Simulation summary

compound & space group & functional & remark & result \\
\hline
hexagonal LiHg3 & #194 & DFT (PBEsol) & doubtful & N(E) within ~0.4 eV of EF 0.260 states/eV per atom \\
tetragonal ordered Sn0.25Si0.25Ge0.5 & #115 & GFN1-xTB (tight binding) & - & Voigt–Reuss–Hill shear modulus 27.28 GPa; Hill-averaged Young's modulus 72.73 GPa; mixing energy relative to SnGe and SiGe in the F-43m structure -32.09 meV/atom \\